Within revPBE, cubic indium zinc sulfide is found to have a m_e* of 0.11 m₀.
monoclinic Hf1 S8 Sn1 W2 (C2/m) was studied in PBEsol, where its DOS within ~0.4 eV of E_F equals 0.399 states/eV per atom.
Cl substituting for S in LiGaS2 (P-3m1) (1 in 18) was studied in SevenNet-l3i5 (machine-learned potential), where its energy of substitution equals -0.91 eV.
Within PBEsol, the neutral point defect Ru_W in hexagonal Ru1 W1 (P6̄m2) (supercell size: 36 atoms) is found to have a DOS within ~0.4 eV of E_F of 0.839 states/eV per atom.
A 2D sheet of monoclinic Bi1 Sb1 Te3 (P2/m) (2 ML) was studied in PBE+D3(BJ), where its cleavage energy equals 0.44 J/m².
Within PBE0@PBE, the neutral point defect Geᵢ in rhombohedral ordered Ge₁.₅Si₁.₅N₄ (R3) (supercell size: 28 atoms) is found to have a calculated widest gap in the density of states around E_F of 2.965 eV and a calculated highest occupied to lowest unoccupied eigenvalue gap of 2.965 eV.
Within PBE, monoclinic Mo2 Re2 S3 Se2 Te3 (Cm) is found to have a DOS within ~0.4 eV of E_F of 0.410 states/eV per atom.
A (0001)-oriented surface of rhombohedral Al2 Li3 (R3̄m) (4.7 Å thick film) was studied in PBE, where its E_surf equals 0.75 J/m².
A (112̄0)-oriented surface of hexagonal Bi1 In2 (P6₃/mmc) (11.0 Å thick film) was studied in LDA (remark: doubtful), where its DOS within ~0.2 eV of E_F equals 0.495 states/eV per atom.
Within PW91, the point defect Mg_Na (11-fold site) in hexagonal trisodium antimonide (P6₃/mmc) (on 1 of 18 sublattice sites) (remark: doubtful) is found to have a total spin moment per cell of 0.000 Bohr magnetons and a max. atomic spin moment m_s of 0.000 Bohr magnetons.
zinc-blende tin monocarbide (F4̄3m) was studied in PBE, where its calculated energy gap equals 0.64 eV.
orthorhombic ordered Zr₀.₅Ti₀.₅Si (Pmn2₁) was studied in PET-OMat-S (machine-learned potential) (remark: without LO-TO splitting), where its highest phonon wavenumber at q = 0 (without LO–TO splitting) equals 410 1/cm.